DFT results

We ran SCAN on an O_N center in zirconium nitride (Zr3N2) (space group R-3c) (1 in every 12 substituted) and found that its average DOS within approximately ±0.4 eV of the Fermi level is 0.414 states/eV per atom.

We ran MACE-MPA-0 (machine-learned potential) on Mn2CoNi intermetallic (space group P4/mmm) (remark: without LO-TO splitting) and found that its highest Γ-point phonon frequency is 264 cm^-1.